{"compound": "CdO6Sr2W", "space_group": "P21/c", "system": "(10-2) face", "method": "r²SCAN+rVV10", "specific surface energy [J/m^2]": 1.33}
{"compound": "Nb2Ta3Ti", "space_group": "Cmmm", "system": "(151) face", "method": "r2SCAN meta-GGA", "specific surface energy [J/m^2]": 2.49}
{"compound": "Lu2O5Zr", "space_group": "C2/c", "system": "(10-1) face", "method": "r2SCAN meta-GGA", "remark": "may be polar", "specific surface energy [J/m^2]": 1.95}
{"compound": "Hg8O16TiZn7", "space_group": "C2/m", "system": "(11-20) face", "method": "r2SCAN meta-GGA", "specific surface energy [J/m^2]": 0.37}